Cd3In2Se6 (R3, #146); MPB, on r2SCAN+rVV10 with the gap of HSE06; min. wavelength for anomalous dispersion (negative β2) in a waveguide: 1039 nm
Fe4Zn5 (I4/mmm); r2SCAN; crystallographic density Dx: 7.92 g/cc; energy relative to the most stable decomposition products: 13 meV atom⁻¹; E_coh: 2.90 eV per atom; DOS(EF): 0.40 per eV per atom
CuV5O12 (C2); r2SCAN+U; heat of formation: -2.21 eV per atom
beta-copper tetraborate; r2SCAN+U; magnetic moment per atom: 0.00 μ_B/atom
Cu2SnSe2S (Cc), temperature: 300; r2SCAN; relative weight of four-phonon processes in the scattering of heat-conducting phonons at 300 K (r2SCAN Boltzmann transport): 17.7 %; r2SCAN BTE mean free path Λ50 at 50% thermal conductivity accumulation at 300 K: 247.4 nm
hafnium phosphide (Fm-3m, #225); r2SCAN; crystallographic density Dx: 9.76 g/cc; energy relative to the most stable decomposition products: 76 meV atom⁻¹; E_coh: 6.23 eV per atom; DOS(EF): 0.40 per eV per atom [experiment: HfP (hexagonal, P63/mmc): density = 9.78 g/cm³ (theoretical density)]
Ca3SbN (Pm-3m); HSE06; heat of formation: -1.16 eV per atom
Sc5Bi4Se (I4/mmm); r2SCAN+rVV10; crystallographic density Dx: 7.42 g/cc; energy relative to the most stable decomposition products: 40 meV atom⁻¹; E_coh: 4.42 eV per atom; DOS(EF): 0.28 per eV per atom